Calculated properties

With transition-state theory on r2SCAN+rVV10, we obtain for the reaction O-[C5H13O2Si]* + Ru(EtCp)(dmpd) → O-Ru(EtCp)* + [C5H13O2Si]dmpd (Ru(EtCp)(dmpd) = (2,4-dimethylpentadienyl)(ethylcyclopentadienyl)ruthenium) at a full inhibitor layer of trimethoxy(propyl)silane (bound by Si(nPr)(OMe)3 + H* → SiC5H13O2* + CH4O; 2.8 per nm²), less one molecule per cell, on amorphous SiO2 with 4.1 OH per nm² (1.45 nm² cell, gas at 10 Pa) (remark: not checked against measurements; a higher saddle may lie on the way; from a constrained structure, not a true saddle; one patch of a glass that a learned potential made; the separated products may be too high; the slab has a lower form; with estimated vibrations) a log10 of the net rate per site in s⁻¹, ignoring competing reactions (150 °C) of -29.6, a log10 of the net rate per site in s⁻¹, ignoring competing reactions (250 °C) of -23.3 and a log10 of the net rate per site in s⁻¹, ignoring competing reactions (350 °C) of -19.5.

With transition-state theory on rev-vdW-DF2//r2SCAN+rVV10, we obtain for the reaction Mo(cht)(CO)3 → C10H7MoO3* + H* (by C-H scission; Mo(cht)(CO)3 = tricarbonyl(cycloheptatriene)molybdenum) on clean ruthenium (0001) surface (1.01 nm² cell, gas at 10 Pa) (remark: this method missed its lab check on sticking probabilities; assumes that the H is carried off; other bonds change too; the adsorbed molecule has a nearly broken bond) a log10 of the net rate per site in s⁻¹, ignoring competing reactions (150 °C) of 3.6, a log10 of the net rate per site in s⁻¹, ignoring competing reactions (250 °C) of 4.1, a log10 of the net rate per site in s⁻¹, ignoring competing reactions (350 °C) of 4.1 and a log10 of the net rate per site in s⁻¹, ignoring competing reactions (450 °C) of 4.1.

Calculations on the reaction MoCl5 → MoCl4* + Cl* at a full inhibitor layer of p-toluidine (bound by toluidine → C7H8N* + ½ H2; 2.0 per nm²) on clean tungsten (110) surface (1.48 nm² cell, gas at 10 Pa) with transition-state theory on r2SCAN+rVV10 (remark: not checked against measurements; each molecule is taken to wait as the bound ion; the adsorbed precursor is ionized, so this holds only at about one per cell; the inhibitors move aside, over an unknown barrier; the product can fall back, so it assumes a further step that takes 1 s; with estimated vibrations) yield a log10 of the net rate per site in s⁻¹, ignoring competing reactions (250 °C) of -18.6, a log10 of the net rate per site in s⁻¹, ignoring competing reactions (400 °C) of -14.6 and a log10 of the net rate per site in s⁻¹, ignoring competing reactions (550 °C) of -12.1.

Calculations on the reaction N-H* + MoF6 → N-MoF5* + HF on a-Si3N4 with 4.3 F/nm² and 4.3 NH/nm² (1.16 nm² cell, gas at 10 Pa) with transition-state theory on rev-vdW-DF2//r2SCAN+rVV10 (remark: this method missed its lab check on sticking probabilities; its edge-sharing tetrahedra may be unusually reactive; one patch of a glass that a learned potential made; the slab has a lower form; with estimated vibrations) yield a log10 of the net rate per site in s⁻¹, ignoring competing reactions (150 °C) of -7.3, a log10 of the net rate per site in s⁻¹, ignoring competing reactions (250 °C) of -5.9, a log10 of the net rate per site in s⁻¹, ignoring competing reactions (350 °C) of -5.0 and a log10 of the net rate per site in s⁻¹, ignoring competing reactions (450 °C) of -4.3.

Calculations on the reaction O-H* + HfCl4 → O-HfCl3* + HCl at a full inhibitor layer of ethanethiol (bound by EtSH + OH* → C2H5S* + H2O; 3.3 per nm²) on a-HfO2 with a surface OH coverage of 6.7 per nm² (1.19 nm² cell, gas at 10 Pa) with transition-state theory on ωB97M-V//r2SCAN+rVV10 (remark: not checked against measurements; from a constrained structure, not a true saddle; one patch of a glass that a learned potential made; the separated products may be too high; with estimated vibrations) yield a log10 of the net rate per site in s⁻¹, ignoring competing reactions (150 °C) of 4.0, a log10 of the net rate per site in s⁻¹, ignoring competing reactions (250 °C) of 4.1 and a log10 of the net rate per site in s⁻¹, ignoring competing reactions (350 °C) of 4.1.

With transition-state theory on ωB97M-V//r2SCAN+rVV10, we obtain for the reaction [C6H13S]* + Mo(CO)6 → [C6H13S]Mo(CO)5* + CO at a full inhibitor layer of hexanethiol (bound by HexSH + OH* → C6H13S* + H2O; 4.5 per nm²) on a-Al2O3 with a surface OH coverage of 7.2 per nm² (1.11 nm² cell, gas at 10 Pa) (remark: not checked against measurements; from a constrained structure, not a true saddle; one patch of a glass that a learned potential made; the slab has a lower form; with estimated vibrations) a log10 of the net rate per site in s⁻¹, ignoring competing reactions (150 °C) of -32.7, a log10 of the net rate per site in s⁻¹, ignoring competing reactions (250 °C) of -26.5 and a log10 of the net rate per site in s⁻¹, ignoring competing reactions (350 °C) of -22.3.

Calculations on the reaction O-H* + Mo(NtBu)2(NMe2)2 → O-Mo(NtBu)(NHtBu)(NMe2)2* (Mo(NtBu)2(NMe2)2 = bis(tert-butylimido)bis(dimethylamido)molybdenum) on amorphous TiO2 with 4.1 OH per nm² (1.46 nm² cell, gas at 10 Pa) with transition-state theory on optB88-vdW//r2SCAN+rVV10 (remark: r2SCAN+rVV10 missed its lab check on sticking probabilities; one patch of a glass that a learned potential made; the product can fall back, so it assumes a further step that takes 1 s) yield a log10 of the net rate per site in s⁻¹, ignoring competing reactions (150 °C) of 4.2, a log10 of the net rate per site in s⁻¹, ignoring competing reactions (250 °C) of 2.3, a log10 of the net rate per site in s⁻¹, ignoring competing reactions (350 °C) of -1.1 and a log10 of the net rate per site in s⁻¹, ignoring competing reactions (450 °C) of -3.6.

Calculations on the reaction [C5H7O2]* + MoCl5 → Cl* + [C5H7O2]MoCl4* at a full inhibitor layer of acetylacetone (enol) (bound by Hacac → C5H7O2* + ½ H2; 3.4 per nm²) on bare TiN(100) (1.78 nm² cell, gas at 10 Pa) with transition-state theory on optB88-vdW//r2SCAN+rVV10 (remark: not checked against measurements; each molecule is taken to wait as the bound ion; from a constrained structure, not a true saddle; other bonds change too; the adsorbed precursor is ionized, so this holds only at about one per cell; the product can fall back, so it assumes a further step that takes 1 s; with estimated vibrations) yield a log10 of the net rate per site in s⁻¹, ignoring competing reactions (250 °C) of -12.1, a log10 of the net rate per site in s⁻¹, ignoring competing reactions (400 °C) of -8.6 and a log10 of the net rate per site in s⁻¹, ignoring competing reactions (550 °C) of -8.0.